[PW91] orthorhombic MgGeN2(100) in No. 33, thickness t = 11.0 Å (remark: doubtful: it includes the strain energy of another functional's geometry): surface energy σ = 1.73 J m-2
[DFT (PBEsol)] Cd2SeTe in P3m1, (11-20) surface, 8.9 Å film: surface energy σ = 0.23 J m-2
[DFT (PBE)] Ta1 W2(100) in No. 69, thickness t = 6.4 Å (remark: doubtful: it includes the strain energy of another functional's geometry): surface energy σ = 3.85 J m-2
[RPBE] F2 Sn1(001) in No. 92, thickness t = 19.3 Å (remark: doubtful: it includes the strain energy of another functional's geometry): surface energy σ = 0.13 J m-2
[r2SCAN meta-GGA] fcc Ru(001), thickness t = 9.4 Å (remark: doubtful: it includes the strain energy of another functional's geometry): surface energy σ = 3.23 J m-2
[PBEsol+D3(BJ)] orthorhombic CsPbBr3(010), thickness t = 9.1 Å (remark: doubtful: it includes the strain energy of another functional's geometry): surface energy σ = 0.32 J m-2
[PW91] rhombohedral perovskite LaAlO3(11-20), thickness t = 10.7 Å (remark: doubtful: it includes the strain energy of another functional's geometry): surface energy σ = 1.20 J m-2
[DFT-LDA] Ag1 K2 S4 Ta1(010) in No. 70, thickness t = 13.5 Å (remark: doubtful: it includes the strain energy of another functional's geometry): surface energy σ = 0.25 J m-2
[optB88-vdW] Fe1 Mn1 Ni1 Pd1(110) in No. 99, thickness t = 5.7 Å (remark: doubtful: it includes the strain energy of another functional's geometry): surface energy σ = 2.00 J m-2
[SevenNet-l3i5 (machine-learned potential)] S(001) in No. 65, thickness t = 10.3 Å: surface energy σ = -0.29 J m-2
[r2SCAN meta-GGA] GeSb2Se4 in R-3m, (10-11) surface, 10.6 Å film (remark: doubtful: it includes the strain energy of another functional's geometry): surface energy σ = 0.01 J m-2
[DFT (PBE)] Cu3 Ni2(10-11) in No. 166, thickness t = 8.7 Å: surface energy σ = 1.88 J m-2
[PET-OMAD-S (machine-learned potential)] quartz-type GeO2(0001), thickness t = 9.5 Å: surface energy σ = 0.65 J m-2
[PET-OMAD-S (machine-learned potential)] Hf2ZrC3 in P-3m1, (10-10) surface, 8.5 Å film: surface energy σ = 3.88 J m-2
[WC] CdSb-type ZnSb(010), thickness t = 3.8 Å (remark: doubtful: it includes the strain energy of another functional's geometry): surface energy σ = 0.46 J m-2
[DFT-LDA] Mo2 Nb3 Ta1(11-20) in No. 164, thickness t = 9.1 Å (remark: doubtful: it includes the strain energy of another functional's geometry): surface energy σ = 2.77 J m-2